Li2W2O7 (P-1), at 300 K | DFT-r2SCAN | wavenumber below which vibrational modes carry 50% of the heat current 41 cm⁻¹ | wavenumber below which vibrational modes carry 90% of the heat current 95 cm⁻¹
Cr2MoSi6 (C222, no. 21) | DFT-r2SCAN | mean on-site interatomic force constant (IFC) for Mo 391 N/m | mean on-site interatomic force constant (IFC) for Cr 271 N/m | mean on-site interatomic force constant (IFC) for Si 200 N/m
Cs2S3 (Cmc21, no. 36) | r2SCAN+rVV10 | largest phonon frequency in the Brillouin zone 466 cm⁻¹ | highest Γ-point LO phonon wavenumber 466 cm⁻¹ | average phonon frequency ⟨ω⟩ 146 cm⁻¹ | first-moment Debye temperature 280 K | largest phonon DOS gap 205 cm⁻¹ | vibrational energy at 0 K 27.2 meV/atom
NiFe15 (Pm-3m, no. 221) | DFT-r2SCAN | mean phonon frequency ⟨ω⟩ for Fe atoms 223 cm⁻¹ | mean phonon frequency ⟨ω⟩ for Ni atoms 210 cm⁻¹
WY2O6 (P42/mnm, no. 136), temperature: 300 K | DFT-r2SCAN | a-axis κph within one 100 nm crystallite 5.6 W/m·K | intragranular κ_lat along the b axis (grain size 100 nm) 5.6 W/m·K | phonon thermal conductivity in the c direction inside one 100 nm grain 4.5 W/m·K
Cu2Ca3O4Br2 (I4/mmm, no. 139) | r2SCAN+rVV10 | pressure coefficient of the highest-frequency mode 6.5 cm-1/GPa | −∂ln ν/∂ln V for the topmost phonon mode 0.38 | lowest Grüneisen parameter among modes from 50 cm-1 upward -0.08 | volumetric elastic modulus 36 GPa
SnAg4P10 (R3m, no. 160), temperature: 300 K | DFT-r2SCAN | cutoff frequency for 50% of the phonon heat transport in 100 nm grains 46 cm⁻¹ | cutoff frequency for 90% of the phonon heat transport in 100 nm grains 144 cm⁻¹
KSb2 (C2/m) | HSE06 + spin-orbit coupling | conductivity-to-relaxation-time ratio (undoped, most conductive direction, 600 K) 0.048 ×10¹⁸ per Ω m s | conductivity-to-relaxation-time ratio (undoped, most conductive direction, 900 K) 0.66 ×10¹⁸ per Ω m s | σ2/τ (undoped, 600 K) 0.014 ×10¹⁸ per Ω m s | σ2/τ (undoped, 900 K) 0.16 ×10¹⁸ per Ω m s | relaxation-time-normalized conductivity at 600 K (undoped, third-highest principal value) 0.0058 ×10¹⁸ per Ω m s | relaxation-time-normalized conductivity at 900 K (undoped, third-highest principal value) 0.080 ×10¹⁸ per Ω m s
GaRhTh (P-62m, no. 189) | DFT-r2SCAN | electron–phonon mass-enhancement parameter λ 0.46 | percentage of the electron-phonon coupling constant λ from the three lowest branches 19 % | superconducting Tc 0.55 K | anisotropic superconducting transition temperature 0.56 K | critical temperature Tc estimated with McMillan's equation 0.63 K | Allen-Dynes superconducting critical temperature 0.64 K
Sc2P3N7 (P-421m, no. 113) | DFT-r2SCAN | specific isochoric heat capacity cv at T = 298 K 0.626 J g⁻¹ K⁻¹
AlSiAsS (P3m1, no. 156) | r2SCAN+rVV10 and r2SCAN | frequency of the most intense Raman mode 183 cm⁻¹ | percentage share of the strongest Raman line in the spectrum's area 58 | scattering efficiency per unit path length and solid angle of the strongest Raman peak 2400 ×10⁻⁹ per cm per sr | sum of the scattering efficiencies of all Raman lines 4100 ×10⁻⁹ per cm per sr | orientationally averaged clamped-ion permittivity 7.09
TaZrBa2S6 (P21/c, no. 14) | HSE06 + spin-orbit coupling | intrinsic thermopower at room temperature with a scattering rate proportional to the density of states -4 uV/K | intrinsic thermopower at 600 K with a scattering rate proportional to the density of states -8 uV/K | intrinsic thermopower at 900 K with a scattering rate proportional to the density of states -11 uV/K
LaMo3B4O12 (R32, no. 155), temperature: 600 K | r2SCAN+U | median mean free path of heat carriers 3.0 nm | thermal-conductivity-weighted median phonon group velocity 2.6 km/s | median relaxation time of heat-carrying phonons 1.2 ps
BeZnSe2 (Pmn21, no. 31) | DFT-HSE06 | electronic dielectric constant 5.83 | refr. index 2.41 | birefringence δ 0.029 | below-gap reflectance 0.172 | electronic polarizability 11.7 Å³ per formula unit
ScBi3S6 (R-3, no. 148), free holes | HSE06 + spin-orbit coupling | Seebeck coefficient at 600 K and a carrier concentration of 1e+18 cm⁻³ 736 uV/K | Seebeck coefficient at 600 K and a carrier concentration of 1e+19 cm⁻³ 538 uV/K | Seebeck coefficient at 600 K and a carrier concentration of 1e+20 cm⁻³ 339 uV/K | Seebeck coefficient at 600 K and a carrier concentration of 1e+21 cm⁻³ 143 uV/K
WBa3O6 (Fm-3m, no. 225), free holes | HSE06 + spin-orbit coupling | Seebeck coefficient at room temperature and a carrier concentration of 1e+18 cm⁻³ 827 uV/K | Seebeck coefficient at room temperature and a carrier concentration of 1e+19 cm⁻³ 628 uV/K | Seebeck coefficient at room temperature and a carrier concentration of 1e+20 cm⁻³ 430 uV/K | Seebeck coefficient at room temperature and a carrier concentration of 1e+21 cm⁻³ 234 uV/K
Ag3AsO4 (R3c, no. 161) | DFT-r2SCAN (remark: signs depend on the cell's orientation) | piezoelectric polarisation per unit strain, e15 -0.07 C/m2 | piezoelectric polarisation per unit strain, e22 -0.27 C/m2 | piezoelectric polarisation per unit strain, e31 -0.02 C/m2 | piezoelectric polarisation per unit strain, e33 0.15 C/m2
PrRbTe4 (P4/nbm, no. 125), temperature: 300 K | r2SCAN+rVV10 | third-order anharmonic force in classically sampled thermal configurations as a percent of the harmonic force 23 | percent 4-phonon contribution to τ⁻¹ of heat-carrying phonons 7 | Wigner coherence term as a percentage of total κL 9
Al2Zn3S6 (R3, no. 146) | DFT-r2SCAN (remark: signs depend on the cell's orientation) | nonlinear optical coefficient d33 4.59 pm/V | nonlinear optical coefficient d31 -3.34 pm/V | nonlinear optical coefficient d11 -1.21 pm/V | nonlinear optical coefficient d22 -0.14 pm/V
GaSr3Na3P4 (P63mc, no. 186) | DFT-r2SCAN (remark: signs depend on the cell's orientation) | nonlinear optical coefficient d33 19.9 pm/V | nonlinear optical coefficient d31 -12.9 pm/V
Pr4Si3S12 (R3c, no. 161), temperature: 300 K | DFT-r2SCAN | cutoff frequency for 50% of the phonon heat transport in 100 nm grains 42 cm⁻¹ | cutoff frequency for 90% of the phonon heat transport in 100 nm grains 136 cm⁻¹
anti-NiAs-type RhB, free holes | HSE06 + spin-orbit coupling | largest ratio of power factor to scattering time at room temperature 0.0058 ×10¹⁰ W/(m K² s)
Ca2Ge3O8 (C2/m) | DFT-HSE06 | electronic dielectric constant 3.27 | refr. index 1.81 | birefringence δ 0.094 | below-gap reflectance 0.083 | electronic polarizability 15.5 Å³ per formula unit
Ga2SnO4 (Ama2), holes | r2SCAN + spin-orbit coupling | largest ratio of power factor to scattering time at room temperature 18 ×10¹⁰ W/(m K² s) | largest ratio of power factor to scattering time at 600 K 24 ×10¹⁰ W/(m K² s) | largest ratio of power factor to scattering time at 900 K 26 ×10¹⁰ W/(m K² s)
L21 MnFe2Si, XPS Si 2p signal, reference: silicon, in space group 227 | DFT-r2SCAN | binding energy relative to the Fermi level 99.09 eV | core-electron binding energy shift (ΔCEBE) 0.30 eV | initial-state contribution to the binding energy shift 0.36 eV | core-level shift due to final-state effects -0.06 eV
InScS2 (R3m, no. 160) | DFT-r2SCAN | largest thin-film piezoelectric coefficient e31,f 1.13 C/m2 | maximum energy harvesting figure of merit 1.4 GPa
Mo3Y2Si4 (P21/c, no. 14), XPS Y 3d signal, reference: yttrium, in space group 194 | DFT-r2SCAN | binding energy relative to the Fermi level 155.31 eV | core-electron binding energy shift (ΔCEBE) -0.49 eV | initial-state contribution to the binding energy shift -0.98 eV | core-level shift due to final-state effects 0.48 eV
C12H16MgO8 (P21/c, no. 14) | r2SCAN+rVV10 | specific isochoric heat capacity cv at T = 298 K 1.15 J g⁻¹ K⁻¹
CH3LiO3 (Pna21) | r2SCAN+rVV10 and r2SCAN | frequency of the most intense Raman mode 3171 cm⁻¹ | percentage share of the strongest Raman line in the spectrum's area 15 | scattering efficiency per unit path length and solid angle of the strongest Raman peak 46 ×10⁻⁹ per cm per sr | sum of the scattering efficiencies of all Raman lines 300 ×10⁻⁹ per cm per sr | orientationally averaged clamped-ion permittivity 2.18
MgSnAs2O8 (C2/m, no. 12), temperature: 600 K | DFT-r2SCAN | median mean free path of heat carriers 14 nm | thermal-conductivity-weighted median phonon group velocity 2.9 km/s | median relaxation time of heat-carrying phonons 4.7 ps
BaCeC2O6F (R-3m, no. 166) | r2SCAN+U | largest phonon frequency in the Brillouin zone 1541 cm⁻¹ | highest Γ-point LO phonon wavenumber 1539 cm⁻¹ | average phonon frequency ⟨ω⟩ 493 cm⁻¹ | first-moment Debye temperature 947 K | largest phonon DOS gap 306 cm⁻¹ | vibrational energy at 0 K 91.8 meV/atom
ZnMg2N2 (I4/mmm, no. 139) | DFT-r2SCAN | axial strain εa (%) at a volume strain of 1% 0.39 | Δc/c0 in percent at a ΔV/V0 of 1% 0.21